| formula | symmetry | functional | remark | result |
|---|---|---|---|---|
| YScGa4 | F-43m | r2SCAN | - | nearest neighbours (Ga–Ga) 2.68 Å; nearest neighbours (Sc–Ga) 3.15 Å; nearest neighbours (Y–Ga) 3.15 Å |
| Rb2NbBr4Cl2 | I4/mmm | r2SCAN+rVV10 shifted to the HSE06 gap | - | refractive index at 589 nm (across c) 1.98; refractive index at 589 nm (along c) 1.99 |
| Zn8In | I4/mmm | r2SCAN | elastically unstable | density 7.53 g/cm³ |
| Mo2CrGe | P42/mmc | r2SCAN | - | electrons per atom (filled shells, Mo 4d) 5.3; band centre from the Fermi level (filled shells, Mo 4d) -2.92 eV; electrons per atom (filled shells, Cr 3d) 5.0; band centre from the Fermi level (filled shells, Cr 3d) -2.36 eV; electrons per atom (filled shells, Ge 4s) 1.2; band centre from the Fermi level (filled shells, Ge 4s) -10.20 eV |
| Cu2ZnSiTeS3 | Cm | r2SCAN | - | bulk over shear modulus 2.22; longitudinal sound speed 5.12 km/s; transverse sound speed 2.72 km/s; mean sound speed 3.04 km/s; Debye temperature 334 K; minimum lattice thermal conductivity 0.80 W/(m K) |
| LiNpNSe | R-3m | r2SCAN | - | quadrupole coupling size (N) 0.0083 MHz; highest NQR line (N) 0.0062 MHz; field gradient Vzz (Se) 4.24 ×10²¹ V/m²; field gradient's asymmetry (Se) 0.00 |
| GdAg2O4 | C2/c | HSE06 | - | calculated least direct gap 1.73 eV |
| MnRuSn4 | I422 | r2SCAN | - | states at Fermi level with spin-orbit coupling 0.44 per eV per atom |
| Fe2ZnC | R3m | r2SCAN | - | interband ε2 (3 eV) 13; interband ε2 (5 eV) 14 |
| Hf4CN | I41md | r2SCAN | - | states at the Fermi level 0.42 per eV per atom |
| Rb2Li3Cl5 | Immm | r2SCAN with spin–orbit coupling | - | valence spin splitting 0.00 meV; valence spin splitting coefficient α 0.00 eV Å; conduction spin splitting 0.00 meV; conduction spin splitting coefficient α 0.00 eV Å |
| RbK2UCl6 | R3 | r2SCAN+U | - | electron density of states mass 0.94 m_e; effective density of conduction states at 300 K 2.3e+19 per cm³; distance to the next conduction band of its spin 0.10 eV; distance to the conduction bottom of the other spin 0.12 eV; hole density of states mass 41 m_e; effective density of valence states at 300 K 6.6e+21 per cm³ |
| Bi3ScS6 | P21/m | r2SCAN+rVV10 | - | hole mass (at 18° from the normal to the bc plane) 0.93 m_e; hole mass (along b) 1.2 m_e; hole mass (at 18° from c) 1.7 m_e |
| Fe3Pt4Cu2 | C2/m | r2SCAN | - | states at Fermi level with spin-orbit coupling 0.41 per eV per atom; cohesive energy with spin-orbit coupling 4.94 eV/atom |
| Rh2Ga2Ge | P-3m1 | r2SCAN | - | colour CIELAB (L*) 76; colour CIELAB (a*) -2; colour CIELAB (b*) 4; colour CIELAB (C*) 5 |
| YZr5P6 | C2/m | r2SCAN | - | elastic constant (C44) 112 GPa; elastic constant (C55) 111 GPa; elastic constant (C66) 80.9 GPa; elastic constant (C15) -41.4 GPa; elastic constant (C25) 41.4 GPa; elastic constant (C35) 0.5 GPa |